We ran r2SCAN+rVV10 on monoclinic LiSbO₂ (space group C2/c) and found that its volumetric mass density is 4.89 g/cm³ and its energy of cohesion is 4.25 eV/atom. When orthorhombic barium manganese arsenide BaMnAs₂ (space group Pmm2) is calculated with r2SCAN, the volumetric mass density is 5.48 g/cm³, the decomposition energy (negative if stable) is 41 meV per atom, the energy of cohesion is 3.70 eV/atom and the DOS(EF) is 0.10 per eV per atom. We ran r2SCAN+rVV10 on Cs2NaMnCl6 (space group I4/mmm) and found that its volumetric mass density is 3.42 g/cm³ and its energy of cohesion is 3.41 eV/atom. When orthorhombic strontium cobalt oxide Sr₇Co₂O₁₀ (space group Imm2) is calculated with r2SCAN, the volumetric mass density is 5.24 g/cm³, the decomposition energy (negative if stable) is 35 meV per atom, the energy of cohesion is 5.20 eV/atom and the DOS(EF) is 0.18 per eV per atom.